First-principles data

alpha-Al2O3, Ga-Y pair (Ga(Al)–Y(Al)), charge +1, spin 1/2, about C1 symmetry, nucleus: Y with 8 O at 2.07 to 3.07 Å, part of the defect, 4.24 Å from the atom with the most spin by r2SCAN on HSE06 geometries (remark: the isotropic part lacks core polarization) -> ⁸⁹Y Fermi contact coupling a_iso -5.21 MHz, ⁸⁹Y dipolar hyperfine coupling constant T (A∥ = A_iso + 2T) -2.74 MHz
a parallel bilayer of GaSe-type AlSe in AbbA BccB stacking, sites lettered from the bottom, anions in capitals by rev-vdW-DF2 (remark: not checked against measurements; sensitive to the choice of valence shells) -> vdW gap d_vdW (atomic plane to atomic plane) 3.271 Å
Al on Ga's site with added H near the interface of amorphous Al2O3 on β-Ga2O3(-201), at a depth of 2.3 Å inside the β-Ga2O3, measured from interface 1 by HSE06 hybrid DFT (remark: one site in one model; its depth differs with its charge; not checked against measurements) -> binding energy (positive if bound) relative to interstitial H 4.3 Å into the β-Ga2O3 (Fermi level at the VBM of β-Ga2O3) 0.05 eV, binding energy (positive if bound) relative to interstitial H 4.3 Å into the β-Ga2O3 (Fermi level at mid-gap of β-Ga2O3) 0.05 eV, binding energy (positive if bound) relative to interstitial H 4.3 Å into the β-Ga2O3 (Fermi level at the CBM of β-Ga2O3) 0.05 eV
Ga2O3 with an amorphous structure, O atom (bonded to 3 Ga at 1.86 to 1.90 Å) (the lower in coupling of 2 such), quenched structure 8, no defects by LAK on r2SCAN geometries (remark: such values missed their lab check; a learned potential made the glass) -> ¹⁷O quadrupole coupling C_Q (eQV_zz/h) 4.92 MHz
clean (0001) surface of ruthenium, band of the up-and-down vibration of H bonded to three Ru (one mode per cell) at the reacting site after the step Et* → CH2=CH2* + H* (earlier: Et is adsorbed alone), simulation cell of 1.0 nm² by DFT (PBEsol) (remark: not checked against measurements; the product may have lower forms) -> surface-normal component of the infrared intensity per cell 0.0 km/mol
a C vacancy near the interface of nitrided SiO2 on the polar faces of 4H-SiC, 5.8 Å into the 4H-SiC from interface 2, the C face, (000-1), of 4H-SiC against nitrided SiO2, at a site bonded to 4 Si by TASK (remark: one site in one model; a metastable level in HSE06; the same calculation in HSE06 missed its lab check) -> 0/-1 CTL referenced to the 4H-SiC VBM 2.53 eV, -1/-2 CTL referenced to the 4H-SiC VBM 2.36 eV
reaction TiCpCl3* + H* → TiCl3* + CpH* on Si/Ti-terminated Ti5Si3(0001) by RPBE//rev-vdW-DF2 (remark: the program warned about an electronic state; a much lower path may exist; DFT didn't follow the whole path) -> E_a relative to separately adsorbed reactants 2.80 eV
amorphous HfO2 on amorphous In2O3, O atom (bonded to 1 H at 0.98 Å and 2 In at 2.15 to 2.18 Å; bonded to the added H; 5.6 Å into the amorphous In2O3 from the interface) at Al on In's site with added H (charge +3; 4.1 Å into the amorphous In2O3 from the interface) in a stack by PBEsol ΔSCF on HSE06 geometries (remark: atoms' shifts narrowly missed their lab check; one small model of the interface; includes a wider rearrangement of the stack) -> O 1s chemical shift from the average binding energy in the bulk-like region of the amorphous In2O3 in the absence of the defect 1.89 eV, initial-state part of ΔE_B(O 1s) w.r.t. the mean E_B of interior sites in amorphous In2O3 with the defect absent 1.15 eV, screening contribution to the O 1s binding-energy shift with respect to the average inside the a-In2O3 without the defect 0.74 eV
monoclinic HfO2, Ba-Cu pair (Ba(Hf)–Cu(i)), charge 0, spin 1/2, about C1 symmetry, nucleus: Cu with 4 O at 1.90 to 1.93 Å and 2 Hf at 2.55 to 2.56 Å, part of the defect and with the most spin by PBEsol on HSE06 geometries (remark: not checked against measurements) -> ⁶³Cu quadrupole coupling constant C_Q -11.6 MHz
V_O with added N near the a-HfO2/a-InGaZn4O7 interface, at a depth of 2.7 Å in amorphous InGaZn4O7 from interface 1 by HISS (remark: one site in one model; shallow levels aren't counted; the passivant doesn't stay bonded at the defect; the defect moves or rebonds away from this site; includes a wider rearrangement of the stack; a more oxidized form may be more stable; its depth differs with its charge) -> stable charge state at the VBM of amorphous InGaZn4O7 5 e
the reaction SiH4* → SiH3* + H* on Ni-terminated δ-Ni2Si(100) (axes b < a < c) precovered with 5.7 CO per nm², 1.05 nm² cell by optB88-vdW//rev-vdW-DF2 (remark: the same calculation in rev-vdW-DF2 missed its lab check on clean surfaces' barriers; the layer rearranges into a higher form than its reference, and a lower one may exist; it may split as it lands; no saddle was found on the path) -> peak energy of the proposed reaction pathway with respect to the adsorbed reactant 0.07 eV
a-InGaZnO (In:Ga:Zn = 4:1:1), 15 O atoms (those within 4 Å of the defect) at an O vacancy holding one H (charge -1; as H on metal; the missing O was bonded to 4 In; nearest metals In at 1.6 Å, In at 2.0 Å, In at 2.3 Å, In at 2.7 Å and In at 3.8 Å) by r2SCAN meta-GGA (remark: not checked against measurements; a learned potential made the glass; it may ionize in a larger cell; metals trap two of the electrons, and in HSE06 such forms are almost never as stable as charge +1; without the cell's charged background, about 0.2 eV higher per unit of positive charge) -> average initial-state O 1s core-level binding energy shift relative to the same atoms in the defect-free structure -0.07 eV